Formula & System & Theory & Bonded O–B distance [Å] & Bonded O–C distance [Å] \\
\hline
gaseous triisopropoxyborane (B(OiPr)3) & O atom (bonded to B and C; one of 3 alike), isolated molecule & r2SCAN+rVV10 & 1.37 & 1.44 \\